Simulation summary

BaGaSnH [P3m1], (11-20) surface, 4.5 Å film | r2SCAN | z_max − z_min of the slab's atomic positions 4.358 Å | minimum nearest-neighbour distance 1.644 Å
Ba2 H6 Mg1 [Fm3̄m], (111)-oriented surface, 13.8 Å slab | HSE06 | z_max − z_min of the slab's atomic positions 11.39 Å | minimum nearest-neighbour distance 1.912 Å